First-principles data

We ran rVV10 on Hf2SnPtTe8 (space group P3m1) and found that its bulk modulus is 35 GPa.
When BaSc$_2$Zn$_2$ intermetallic (space group Cmmm, no. 65) is calculated with PBEsol, the bulk modulus is 33 GPa.
We ran PET-OMAD-S (machine-learned potential) on Ca$_3$N$_2$OZn (space group P4/mmm, no. 123) and found that its bulk modulus is 90 GPa.
When Ba$_2$MgBi$_2$ intermetallic (space group Cmc2$_1$, no. 36) is calculated with SevenNet-l3i5 (machine-learned potential), the bulk modulus is 21 GPa.
We ran r2SCAN+D3(BJ) on NbReS$_3$Se (space group P3m1, no. 156) and found that its bulk modulus is 53 GPa.
When the gold indium bismuth antimonide Au$_2$In$_2$BiSb (space group P-4m2, no. 115) is calculated with PBEsol, the bulk modulus is 76 GPa.
When CdCu$_2$SeSiTe$_3$ (space group Cm, no. 8) is calculated with MACE-MPA-0 (machine-learned potential), the bulk modulus is 47 GPa.
We ran HSE06 on MoRh2Zn (space group P4/mmm) and found that its bulk modulus is 234 GPa.
We ran PBEsol on Ru$_2$AuAl$_3$ intermetallic (space group Cmmm, no. 65) and found that its bulk modulus is 198 GPa.
When the titanium copper antimonide TiCu$_2$Sb (space group P4/mmm, no. 123) is calculated with PET-OMAD-S (machine-learned potential), the bulk modulus is 121 GPa.
When SrCaMgTe3 (space group C2/c) is calculated with CAM-B3LYP, the bulk modulus is 40 GPa.
When KGeBi (space group R3m) is calculated with PBEsol, the bulk modulus is 25 GPa.